DFT results

transition-state theory on HSE06-D3(BJ)//r2SCAN+rVV10 run on amorphous SiO2 with 4.1 OH per nm², reaction O-[C5H13O2Si]* + MoF6 → O-MoF5* + [C5H13O2Si]F at a full inhibitor layer of trimethoxy(propyl)silane (bound by Si(nPr)(OMe)3 + H* → SiC5H13O2* + CH4O; 2.8 per nm²), less one molecule per cell,, 1.45 nm² cell, gas at 10 Pa (remark: not checked against measurements; from a constrained structure, not a true saddle; one patch of a glass that a learned potential made; the separated products may be too high; the slab has a lower form; with estimated vibrations) finished: log₁₀ of the net reaction rate per surface site (s⁻¹) at 250 °C, side reactions ignored = -15.2, log₁₀ of the net reaction rate per surface site (s⁻¹) at 400 °C, side reactions ignored = -11.9, log₁₀ of the net reaction rate per surface site (s⁻¹) at 550 °C, side reactions ignored = -9.8
r2SCAN+rVV10 run on shorted MIM capacitor with a wurtzite GaN(0001) dielectric and Au(111) electrodes, sharp-interface monodomain model, 8 cation planes numbered from tail to head of P, Au (fcc, Fm-3m) strained to the film's in-plane cell (remark: not checked against measurements) finished: mean net Bader charge on the cations of cation layer 1 = 1.62 e, mean net Bader charge on the cations of cation layer 2 = 1.62 e, mean net Bader charge on the cations of cation layer 3 = 1.62 e, mean net Bader charge on the cations of cation layer 4 = 1.62 e, mean net Bader charge on the cations of cation layer 5 = 1.62 e, mean net Bader charge on the cations of cation layer 6 = 1.62 e